Computed values

At the r²SCAN level, the Mo3SiB2(001) surface in I-4m2 shows an E_vac − E_F of 4.20 eV. According to r²SCAN+rVV10, La6YBiO12 in R-3 has an incompressibility of 126 GPa. According to r²SCAN, Mn8Ir9Au5Al4 in P4/mmm has a net spin moment of 0.00 μ_B/atom. According to r²SCAN, Ga(OH)2Cl in P1 has a mass per unit volume of 3.26 g/cm^3, an energy above the convex hull of competing phases of 24 meV/atom and an E_coh of 3.81 eV per atom. According to r²SCAN, Hf2SnV5S12 in P-1 has a formation energy of -1.31 eV per atom. At the r²SCAN level, the Hf2SnN MAX phase(10-11) surface shows a specific surface energy of 1.33 J/m^2. At the r²SCAN+U+rVV10 level, MoSiO2(PO4) in C2/c shows a volume of 12.5 Å3/atom. At the the study of adsorption in HSE06 (starting from r²SCAN's structures) level, the rhombohedral perovskite BiAlO3(11-20) surface (slab: large) shows an OH adsorption energy (HSE06) of 1.46 eV. At the the study of a defect (r²SCAN+rVV10, against HSE06's band edges, with one trapped carrier's self-interaction removed) level, P replacing S in wurtzite BeS in P63mc shows a defect formation energy E_f (E_F at midgap, most favorable chemical potentials) of 0.66 eV. According to r²SCAN, the Pb3Hf2O10(011) surface in P21/c has a specific surface energy of 1.21 J/m^2. According to r²SCAN, LiSrCaZnPN4 in P21 has an incompressibility of 82 GPa. At the PBEsol level, Ba2Ca13Pt6In3 in C2/m shows an incompressibility of 39 GPa.